Calculated properties

elementary step SiBr$_{2}$Cl$_{2}$* + * → SiBr$_{2}$Cl* + Cl* on NbSi$_{2}$(10-12) with Si termination / RPBE//rev-vdW-DF2 (remark: a lower path, on which other bonds change too, may exist) / apparent activation barrier, referenced to the gas-phase reactant: 0.93 eV
H interstitial in a stack of monoclinic HfO$_{2}$(010) between two W(110) electrodes, m-HfO$_{2}$, interface 2, distance to outer electrode plane 10.2 Å, defect density 9.4×10¹³/cm² / DFT-r2SCAN (remark: one site in one model) / equilibrium defect charge state at the electrode's Fermi level: -1 e / change in the electrode's Bader electron count caused by the defect: -0.26 / atoms-in-molecules (AIM) net charge on the hydrogen atom: -0.53 e / minimum bond length at the H atom (H–Hf bond): 1.96 Å
wurtzite GaN with Be on 25% of the cation sites and Hf on 25% of the cation sites, stress-free, one quasi-random Ga24Be12Hf12N48 cell, single domain / r²SCAN+rVV10 / clamped-ion piezoelectric constant e33: -0.74 C m⁻² / relaxed-ion minus clamped-ion piezoelectric constant e33: 2.51 C m⁻² / unrelaxed-ion elastic constant C33: 416 GPa
reaction CClBr$_{2}$I(g) → CClBrI(g) + Br(g) / B2GP-PLYP-D3(BJ)//ωB97X-D3(BJ) (remark: not checked against measurements) / 0 K bond dissociation energy: 2.21 eV
C dangling bond bonded to three Si atoms near the interface between nitrided SiO$_{2}$ and the polar faces of 4H-SiC, 0.9 Å into the 4H-SiC from interface 2, the C face, (000-1), of 4H-SiC against nitrided SiO2, total charge 0, reaction: C• + H2 → C-H + H / HISS (remark: one path at one site in one model; the same calculation in HSE06 missed its lab check) / forward energy barrier: 0.26 eV / reverse activation energy: 0.20 eV / ΔE = E$_{final}$ − E$_{initial}$: 0.06 eV
SiO$_{2}$ with an amorphous structure, one CO2 molecule, passing through a ring of 7 Si and 7 O at one periodic cell's bottleneck, centred 2.06 Å from the nearest atom of the undisturbed structure, closest contact 2.55 Å between C of the gas and O of the glass / r²SCAN on r²SCAN+rVV10 geometries (remark: not checked against measurements; a learned potential made the glass) / energy barrier for permeation from the gas phase to the highest saddle point on the most favourable path through the glass: 0.93 eV / overall diffusion barrier along the optimal minimum-energy path (MEP) through the glass, referenced to the lowest-energy site: 1.10 eV
fluorinated α-Al2O3(0001), with 15.3 F per nm², reaction Al* + F* + Hacnac(g) → Al(acnac)* + HF(g) (acnac = 4-iminopent-2-en-2-olate) at a top Al atom (originally bonded to 3 O and 3 F), 1.37 nm² cell / ωB97M-V//r²SCAN+rVV10 (remark: not checked against measurements) / reaction energy of ligand uptake: 1.45 eV
amorphous HfO2 on monolayer MoS2, Hf atom (bonded to 7 O at 2.03 to 2.30 Å; 2.3 Å into the amorphous HfO2 from the interface) in a stack / PBEsol ΔSCF on HSE06+D3(BJ) geometries (remark: atoms' shifts narrowly missed their lab check; one small model of the interface; the frozen core made Hf's shifts 21% too large in test molecules) / ΔBE(Hf 4f) vs. the amorphous HfO$_{2}$ interior mean: 0.06 eV / initial-state Hf 4f CLS (vs. a-HfO$_{2}$ interior average): 0.12 eV / final-state (relaxation) component of the Hf 4f chemical shift referenced to the mean peak position inside the amorphous HfO$_{2}$: -0.06 eV
wurtzite GaN with Sc on 16.7% of the cation sites, stress-free, one quasi-random Ga40Sc8N48 cell, uniform polarization reversal through the layered hexagonal structure / DFT-PBEsol / P$_{s}$ = ΔP/2 along the c axis: 126.1 μC/cm2
gaseous WCl5(NCMe), NCMe: acetonitrile / PBE0-D3(BJ) / shortest W–Cl bond distance between the central atom and a ligand: 2.254 Å / d$_{max}$(W-Cl), center to ligand: 2.321 Å / W-N bond length (central atom to ligand): 2.176 Å / IAO charge on the central W: 1.28 e / net atomic charge of the central tungsten atom by Bader partitioning: 2.42 e
gaseous CHCl=CHCl, name: (Z)-1,2-dichloroethylene / binary-encounter-Bethe (BEB) theory on Hartree-Fock orbitals with an ωB97M-V threshold (remark: not checked against measurements) / Maxwellian-averaged ionization rate coefficient at an electron temperature of 2 eV: 2.3e-16 m³/s / Maxwellian-averaged ionization rate coefficient at an electron temperature of 3 eV: 1.9e-15 m³/s / Maxwellian-averaged ionization rate coefficient at an electron temperature of 5 eV: 1.3e-14 m³/s / Maxwellian-averaged ionization rate coefficient at an electron temperature of 10 eV: 7e-14 m³/s
Ta(N(CH$_{3}$)$_{2}$)2 on Si-terminated TaSi$_{2}$(10-12) / optB88-vdW//rev-vdW-DF2 (remark: the same calculation in rev-vdW-DF2 missed its lab check) / ΔE$_{form}$ (ref. Ta(s), CH$_{4}$(g), NH$_{3}$(g), H$_{2}$(g)): 1.41 eV
the gas-phase reaction Ti(nBu)(NMe2)3 → Ti(NMe2)3 + nBu / ωB97M-V//PBE0-D3(BJ) / bond dissociation enthalpy at 298 K: 249.1 kJ/mol / ΔG (298 K, 1 bar): 188 kJ/mol / ΔG (500 K, 1 bar): 146 kJ/mol / ΔG (700 K, 1 bar): 105 kJ/mol
CH3C adsorbed on Ir(111) / rev-vdW-DF2 / closest C(ads)–Ir(surf) contact: 2.02 Å / C–C bond length in the adsorbate: 1.49 Å / length of the C–H bond in the adsorbed state: 1.10 Å
antipolar orthorhombic (Pbca) ZrO2 with Si on 6.25% of the cation sites, clamped to the polar phase's (111) plane at -1% biaxial strain, in its own lowest orientation, one quasi-random Zr30Si2O64 cell / r²SCAN+rVV10 (remark: not checked against measurements) / calculated bandgap energy (counting any defect levels): 3.99 eV
the gas-phase dissociative electron attachment e⁻ + IrCp(thf) → Ir(thf)⁻ (as loosely held pieces) + Cp, thf: tetrahydrofuran / PBE0-D3(BJ)//ωB97X-D3(BJ) (remark: not checked against measurements; a ground state's spin is unsure) / thermochemical threshold at 0 K: 2.27 eV
clean Si0.5Ge0.5(001)-2×1, strained to the lattice of Si (−2.0%), reaction Ge (adatom) + Si (top layer) → Ge (top layer) + Si (adatom) (an adatom's exchange into the top layer), 2.36 nm² cell / HSE06-D3(BJ)//r²SCAN+rVV10 (remark: not checked against measurements; one random arrangement of the alloy) / reaction energy ΔE: 0.28 eV
isolated neutral C–Na atom pair, lowest electronic state found, relative to the separated-atom limit / scalar-relativistic r²SCAN (remark: not checked against measurements) / potential energy of interaction with the atoms 0.3 Å apart: 739.4 eV / potential energy of interaction with the atoms 0.35 Å apart: 524.0 eV / potential energy of interaction with the atoms 0.4 Å apart: 375.3 eV / potential energy of interaction with the atoms 0.45 Å apart: 271.7 eV / potential energy of interaction with the atoms 0.5 Å apart: 199.2 eV / potential energy of interaction with the atoms 0.6 Å apart: 111.3 eV
gaseous SnOBr2⁻, doublet, anion of: dibromooxotin / ωB97X-D3(BJ) / distance between Sn and O: 1.887 Å / tin–bromine distance (centre to ligand): 2.591 Å / bond angle ∠(Br–Sn–Br): 98 ° / θ_Br-Sn-O: 111 °
gaseous GeFCl⁻, doublet, anion of: chlorofluorogermylene / ωB97X-D3(BJ) / Ge partial atomic charge (Hirshfeld): -0.22 e / F partial atomic charge (Hirshfeld): -0.36 e / Cl partial atomic charge (Hirshfeld): -0.42 e / Hirshfeld spin on Ge: 0.88 / Hirshfeld spin on F: 0.05 / Hirshfeld spin on Cl: 0.07
SiHCH$_{3}$ on the Ni/Si-terminated (111) surface of NiSi / rev-vdW-DF2 (remark: this method missed its lab check) / formation energy E$_{f}$ with respect to gaseous CH$_{4}$, SiH$_{4}$ and H$_{2}$: -0.58 eV
amorphous oxide with a metal composition of In:Ga:Zn = 2:2:1, O atom (bonded to 2 In and 1 Ga at 1.79 to 2.12 Å), quenched, defect-free, sample ID 4 / LAK on r²SCAN geometries (remark: such values missed their lab check; a learned potential made the glass) / oxygen-17 quadrupolar coupling C_Q: 5.25 MHz
tetragonal (P42/nmc) Hf0.5Zr0.5O2 with Lu on 6.25% of the cation sites and Ta on 6.25% of the cation sites, stress-free, one quasi-random Hf14Zr14Lu2Ta2O64 cell / DFT (LDA) (remark: the same calculation in r2SCAN+rVV10 missed its lab check; linear only in small fields) / mean static relative permittivity at constant strain: 55.1 / smallest principal value of ε$_{r}$^S (static): 22.5 / intermediate principal value of the clamped static dielectric tensor: 64.0 / largest principal static ε$_{r}$ at constant strain: 78.6
gaseous Si(NC4H8), name: (pyrrolidino)silicon / binary-encounter-Bethe (BEB) theory on Hartree-Fock orbitals with an ωB97M-V threshold (remark: not checked against measurements) / electron-impact TICS at 8 eV: 0.627 Å² / electron-impact TICS at 10 eV: 1.22 Å² / electron-impact TICS at 12 eV: 2.09 Å² / electron-impact TICS at 15 eV: 3.73 Å² / electron-impact TICS at 20 eV: 6.96 Å² / electron-impact TICS at 30 eV: 11.6 Å²
aqueous reaction between HF and SiCl$_{2}$(OH)-Cl that breaks the Si–Cl bond, associative attack at 1 molar etchant, with 3 more water molecules included explicitly / ωB97M-V/SMD//B3LYP-D4 (remark: this method missed its lab check) / Gibbs free energy barrier at 25 °C (largest rise from the reactants or any preceding minimum): 45.2 kJ/mol / log10 of the per-bond transition state theory rate in s⁻¹ at 25 °C in 1 M etchant: 4.9 / log_10 of the per-bond second-order Eyring rate constant (M⁻¹ s⁻¹) at 25 °C in the dilute limit: 4.9
reaction SiCl2SiCl3* → SiCl3* + SiCl2* on Si-terminated tetragonal MoSi2(112) precovered with 3.2 CH per nm², in-plane cell area 1.24 nm² / harmonic transition-state theory on RPBE//rev-vdW-DF2 (remark: the barrier may be too high, as the path starts above the reactants' lowest state; the surface itself rearranges) / log10 of the forward rate coefficient in s⁻¹ at 200 °C: -1.3 / log10 of the forward rate coefficient in s⁻¹ at 300 °C: 1.0 / log10 of the forward rate coefficient in s⁻¹ at 400 °C: 2.7
MoF6 adsorbed on Mo(110) precovered with 3.6 C2H5 per nm², 1.12 nm² cell / r²SCAN+rVV10//rev-vdW-DF2 (remark: the same calculation in rev-vdW-DF2 missed its lab check on clean surfaces; the layer rearranges into a higher form than its reference, and a lower one may exist) / adsorption energy (negative values indicate binding): -3.81 eV
C (Fd-3m), interstitial Fe, charge +1, 1 unpaired electron, no free-carrier scattering, 1e20 defects/cm³ / r²SCAN + T-matrix and Boltzmann transport (remark: this method missed its lab check on dopants that give free carriers; leaves out scattering by the defect's spin or reorientation) / lattice thermal conductivity at 300 K with defect scattering from force-constant changes only (defect mass neglected): 541 W/(m K)
thermal ALD of RuAl on Al-terminated RuAl(100) from Ru(acac)2(CO)2, then AlCl3, then H2, doses: 10 Pa for 2 s then 100 Pa for 10 s then 100 Pa for 10 s, with 5 s purges, acac: acetylacetonate / a mean-field microkinetic model on optB88-vdW//rev-vdW-DF2 (worse than guessing on published processes) (remark: this model missed its lab check; the model has no sink for the precursor's carbon, so any that stays limits growth; saturation is unsure, as dense layers rebuild the surface; no growth of RuAl, with solid Al2O3 favoured; that may be false, as this functional puts deposition too far uphill) / net areal density of Al atoms added per cycle at 200 °C: 0.00 atoms/nm² / net areal density of Ru atoms added per cycle at 200 °C: 0.00 atoms/nm²
otherwise hydrogen-covered silicon (110) face, band of the antisymmetric Si-H stretch of SiH3 bonded to Si (one mode per cell) at the reacting site after the step SiH3Cl(g) → SiH3* + Cl* (at two bonded surface atoms (bare Si and bare Si)), in-plane cell area of 1.3 nm² / rev-vdW-DF2 (remark: the product may have lower forms) / harm. freq.: 2144 1/cm
gaseous SnH(vinyl), name: hydrido(vinyl)tin / ωB97M-V without VV10//ωB97X-D3(BJ) / μ: 0.76 D
amorphous Ta2O5 with 4.7 OH per nm², reaction O-H* + HfCl4 → O-HfCl3* + HCl at a full inhibitor layer of butanethiol (bound by BuSH + OH* → C4H9S* + H2O; 3.1 per nm²), 1.27 nm² cell, gas at 10 Pa / transition-state theory on rev-vdW-DF2//r²SCAN+rVV10 (remark: not checked against measurements; an unconfirmed saddle; one patch of a glass that a learned potential made; the slab has a lower form; with estimated vibrations) / log10 of the net rate per site in s⁻¹ at 150 °C, ignoring competing reactions: 4.0 / log10 of the net rate per site in s⁻¹ at 250 °C, ignoring competing reactions: 3.8 / log10 of the net rate per site in s⁻¹ at 350 °C, ignoring competing reactions: 3.3